Calculated properties

rVV10 run on P1 Se2 Ti2 [R-3m, #166], 2D slab, thickness 1 layer finished: formation energy = -1.0 eV atom⁻¹
MS0 run on Cl6 Nb1 Rb1 [R-3, #148], (11-20)-oriented surface, 14.1 Å thick finished: E_vac − E_VBM = 7.8 eV
HSE run on S4 Sn1 Y5 [I4/m, #87], (100)-oriented surface, 13.3 Å thick finished: workfunction = 2.7 eV
PBEsol+SOC run on hexagonal gadolinia [P-3m1, #164] finished: calculated electronic band gap = 2.9 eV; vs expt.: Gd2O3 (cubic, Ia-3): band gap 5.4 eV
GGA-PBEsol run on Cu1 Pd12 Sn3 [P4/mmm, #123], neutral Cu_{Sn} defect (site 2 of 2), calculated in a cell of 32 atoms finished: density of electronic states g(E) within roughly 0.4 eV on either side of the Fermi level = 0.750 states/eV per atom
DFT-LDA run on Cu1 O1 S1 Sc1 [P4/nmm, #129], (100)-oriented surface, 12.6 Å thick finished: E_vac − E_VBM = 4.6 eV
GGA-PBEsol run on Bi2 Co1 In6 [P-62m, #189], (10-10)-oriented surface, 20.7 Å thick (remark: doubtful: the cells may differ in a second way, such as a distortion that only some of them made, so their differences needn't come from the stated change) finished: E_surf = 0.4 J m⁻²
r²SCAN run on Fe1 Ti4 [I4/m, #87], (110)-oriented surface, 15.0 Å thick finished: E_surf = 1.9 J m⁻²
PET-MAD-S 1.6 (machine-learned potential) run on As4 Cd1 Ge1 Pb1 Zn1 [C2, #5] finished: average volume per atom = 26 Å3/atom
HISS run on C3 Ti2 V1 [I4/mmm, #139] finished: density of electronic states g(E) within roughly 0.4 eV on either side of the Fermi level = 0.242 states/eV per atom
AM05 run on CaMg4Ag2 [P42/mnm], neutral Ca vacancy, 28-atom cell, from the pure elements (remark: doubtful: it includes the strain energy of another functional's geometry) finished: formation energy = 3.0 eV
PET-MAD-S 1.6 (machine-learned potential) run on B2 PdCu [Pm-3m], Sb substituting for Pd, 1 in 16 finished: substitution energy = 0.1 eV
r²SCAN run on Bi1 In2 S2 Se2 [Imma, #74] finished: mean interatomic distance between selenium and its 4 nearest neighbouring atoms = 2.840 angstrom
GGA-PBEsol run on P1 S1 Zr1 [C2/m, #12], neutral V_{S} defect, relative to the pure elements, supercell of 30 atoms finished: formation energy = 2.8 eV
r²SCAN run on Ni1 Si3 V12 [Pmmm, #47], neutral Si_{V} defect (site 1 of 5), calculated in a cell of 32 atoms finished: average outward displacement of the defect's nearest neighbors = 0.013 angstrom, maximum displacement of a host atom from its unrelaxed position = 0.110 angstrom
r²SCAN run on Al4 Si1 Sn1 Te2 [I-4, #82] finished: m_h* (harmonic average over directions) = 0.244 m_0, Voigt–Reuss–Hill shear modulus = 29.59 GPa, E_VRH = 74.66 GPa, excess enthalpy over a mechanical mixture of I-42d Al2SiTe and I-42d Al2SnTe = 7.976 meV atom⁻¹, ν_VRH = 0.262, longitudinal sound velocity v_l (polycrystalline) = 4.949 km/s
DFT-LDA run on Bi1 Zr1 [P213, #198], (001)-oriented surface, 5.8 Å thick finished: calculated electronic band gap = 0.0 eV
GGA-PBEsol run on CuGa3P2Te2 [P-4m2] finished: average volume per atom = 23 Å3/atom
rVV10 run on Ga3 In1 Se4 [P63mc, #186], Si_{Ga} defect (site 3 of 3), on 1 of 18 sublattice sites finished: calculated energy separation between the highest filled and lowest empty states = 0.000 eV
MGGAC run on Mn1 Ta4 [I4/m, #87], (110)-oriented surface, 10.2 Å thick finished: density of electronic states g(E) within roughly 0.2 eV on either side of the Fermi level = 0.724 states/eV per atom
r²SCAN run on MgSb2F8, neutral Sb vacancy in a sheet, 33-atom cell finished: calculated widest band gap in the vicinity of the Fermi level = 4.746 eV, calculated energy separation between the highest filled and lowest empty states = 0.079 eV
PET-MAD-S 1.6 (machine-learned potential) run on Ca2 La1 Zn3 [P4/mmm, #123] finished: bulk modulus K = 38 GPa
PBEsol+D3(BJ) run on GaSb [R-3m], (10-11) surface, 11.1 Å film finished: workfunction = 4.5 eV; vs expt.: GaSb (cubic, F-43m): work function 4.76 eV (300 K)
HSE run on Ba2MgBi2 [Cmc21], (110) surface, 4.8 Å film finished: mean nearest-neighbour (NN) spacing = 3.082 angstrom, extent of the slab's atomic coordinates along the surface normal = 4.247 angstrom, shortest interatomic contact = 2.845 angstrom
DFT-LDA run on Mn1 Pt1 Se4 [C2/m, #12] (remark: not the ground state; doubtful: the moment doesn't fit the electron count, so bands are partly filled on this k-mesh) finished: calculated energy separation between the highest filled and lowest empty states = 0.000 eV
TASK run on Co3 Cu3 W2 [R32, #155] finished: density of electronic states g(E) within roughly 0.4 eV on either side of the Fermi level = 0.579 states/eV per atom
GGA-PBEsol run on Al1 Co5 Nb1 Ti1 [P4/mmm, #123], neutral Nb_{Ti} defect, calculated in a cell of 32 atoms finished: density of electronic states g(E) within roughly 0.4 eV on either side of the Fermi level = 0.601 states/eV per atom, spin polarisation near the Fermi level = -13.65 %, total magnetization of the cell = 2.061 μ_B, highest spin moment of any atom = 0.331 μ_B
GGA-PBEsol run on Pu1 Rh3 [R-3m, #166] (remark: doubtful: a missing or small moment may come from starting with too little spin, or none) finished: density of electronic states g(E) within roughly 0.4 eV on either side of the Fermi level = 3.475 states/eV per atom
SevenNet-0 (machine-learned potential) run on Cd3S2Se [P63mc], neutral F interstitial, 36-atom cell, from the pure elements finished: formation energy = -1.9 eV
PBEsol+D3(BJ) run on In2AlGa2P4As [Cm] (remark: doubtful: it includes the strain energy of another functional's geometry) finished: excess enthalpy over a mechanical mixture of Imm2 In2Al3P4As and Imm2 In2Ga3P4As = -1.026 meV atom⁻¹
HSE run on Pb3 Se1 Te2 [Pmmn, #59] finished: calculated electronic band gap = 1.0 eV
GGA-PBEsol run on Ca1 Cl4 Mn1, 2D slab finished: electron affinity = 4.3 eV